Simulation summary

otherwise H-covered Si(110), reaction Si3H8(g) → SiH(SiH3)2* + H* (dissociative adsorption) at two bonded surface atoms (bare Si and bare Si), 1.25 nm² cell by HSE06-D3(BJ)//r2SCAN+rVV10 (remark: r2SCAN+rVV10 missed its lab check on barriers) => E<sub>a</sub> (relative to the adsorbed state) 0.36 eV, ΔE<sub>TS</sub> with reactants at infinite separation as reference -0.48 eV, reverse barrier height E<sub>b</sub>,rev 2.29 eV, E<sub>a</sub>,overall (largest energy increase from any state to a later one) 0.36 eV
NH<sub>2</sub>/OH/NH-terminated amorphous Si<sub>2</sub>N<sub>2</sub>O (1.7, 3.4 and 3.4 groups/nm², respectively), reaction O-H* + Si2H6 → O-SiH2(SiH3)* + H2, supercell area of 1.18 nm² by r2SCAN+rVV10 (remark: this method missed its lab check on barriers; its edge-sharing tetrahedra may be unusually reactive; one patch of a glass that a learned potential made; the slab has a lower form) => activation energy E<sub>a</sub> referenced to the adsorbed state 1.44 eV, ΔE‡ relative to the separated reactants 0.97 eV